DFT results

r²SCAN+rVV10 with HSE06 band edges predicts that AlF3(01-12) on top of Zr3GeO8(001) has a hole barrier from AlF3 into Zr3GeO8 of -1.97 eV and an electron barrier from Zr3GeO8 into AlF3 of 3.06 eV. r²SCAN+rVV10 with HSE06 band edges gives Na2Se(111) on top of GeSb2Te4(0001) a hole barrier from Na2Se into GeSb2Te4 of -0.65 eV. r²SCAN+rVV10 with HSE06 band edges predicts that InSe(0001) (P63/mmc) on top of BaZnO2(10-10) has a hole barrier from InSe into BaZnO2 of 0.39 eV and an electron barrier from BaZnO2 into InSe of -2.47 eV. r²SCAN+rVV10 with HSE06 band edges gives I-42d CuInS2(110) on Fd-3m Si(110) a hole barrier from CuInS2 into Si of -0.53 eV. Experiment gives the interface of Si with CuInS2 a valence band offset of 0.08 eV (in size, core-level XPS). r²SCAN+rVV10 with HSE06 band edges gives InGaN2(010) [wurtzite (10-10)] on top of LaRhO3(110) a hole barrier from InGaN2 into LaRhO3 of 0.00 eV and an electron barrier from LaRhO3 into InGaN2 of -0.55 eV. r²SCAN+rVV10 gives AlInAs2(112) [zincblende (110)] on top of InGaAs2(112) [zincblende (110)], lattice match 2 (remark: not checked against measurements) a hole barrier from AlInAs2 into InGaAs2 of -0.24 eV and an electron barrier from InGaAs2 into AlInAs2 of 0.65 eV. r²SCAN+rVV10 with HSE06 band edges predicts that GdScO3(001) on top of hexagonal Si3N4(10-10) (remark: 4f levels left out) has a hole barrier from GdScO3 into Si3N4 of -1.80 eV and an electron barrier from Si3N4 into GdScO3 of -1.30 eV. r²SCAN+rVV10 with HSE06 band edges predicts that Si3Ge(112) [diamond structure (110)] on top of CoAl2O4(110) has a hole barrier from Si3Ge into CoAl2O4 of 2.44 eV and an electron barrier from CoAl2O4 into Si3Ge of -1.82 eV.